TiCuGa (Imma) | r2SCAN | Drude plasma frequency: 4.01 eV | r.m.s. Fermi speed: 4.31 ×10⁵ m/s | product of resistivity and mean free path: 13.9 ×10⁻¹⁶ Ω m² | lowest plasma frequency ωp: 3.65 eV | maximum plasma frequency: 4.44 eV | ρ × λ (best axis): 11.8 ×10⁻¹⁶ Ω m²
Ag4Cu3 (#107) | r2SCAN | Drude plasma frequency: 8.44 eV | r.m.s. Fermi speed: 12.2 ×10⁵ m/s | product of resistivity and mean free path: 8.59 ×10⁻¹⁶ Ω m² | lowest plasma frequency ωp: 8.15 eV | maximum plasma frequency: 8.58 eV | ρ × λ (best axis): 8.11 ×10⁻¹⁶ Ω m²
Al3IrRh2 (#123) | r2SCAN | Drude plasma frequency: 4.34 eV | r.m.s. Fermi speed: 6.82 ×10⁵ m/s | product of resistivity and mean free path: 20.8 ×10⁻¹⁶ Ω m²
Sc4Mg3Zr (P4/mmm) | r2SCAN | Drude plasma frequency: 3.06 eV | r.m.s. Fermi speed: 3.21 ×10⁵ m/s | product of resistivity and mean free path: 18.6 ×10⁻¹⁶ Ω m² | lowest plasma frequency ωp: 1.80 eV | maximum plasma frequency: 3.52 eV | ρ × λ (best axis): 14.3 ×10⁻¹⁶ Ω m²
Mn2V6Ti (#12) | r2SCAN | Drude plasma frequency: 4.46 eV | r.m.s. Fermi speed: 3.29 ×10⁵ m/s | product of resistivity and mean free path: 8.82 ×10⁻¹⁶ Ω m² | lowest plasma frequency ωp: 3.51 eV | maximum plasma frequency: 5.63 eV | ρ × λ (best axis): 5.59 ×10⁻¹⁶ Ω m²
TiZrEuSrO6 (#216) | r2SCAN | Drude plasma frequency: 0.32 eV | r.m.s. Fermi speed: 1.21 ×10⁵ m/s | product of resistivity and mean free path: 853 ×10⁻¹⁶ Ω m² | spin polarization of the current: 96 %
AlRhRuSi (#216) | r2SCAN | Drude plasma frequency: 4.11 eV | r.m.s. Fermi speed: 5.39 ×10⁵ m/s | product of resistivity and mean free path: 20.4 ×10⁻¹⁶ Ω m²
InPd3Ca3 (#63) | r2SCAN | Drude plasma frequency: 3.60 eV | r.m.s. Fermi speed: 5.17 ×10⁵ m/s | product of resistivity and mean free path: 21.2 ×10⁻¹⁶ Ω m² | lowest plasma frequency ωp: 2.94 eV | maximum plasma frequency: 4.39 eV | ρ × λ (best axis): 15.2 ×10⁻¹⁶ Ω m²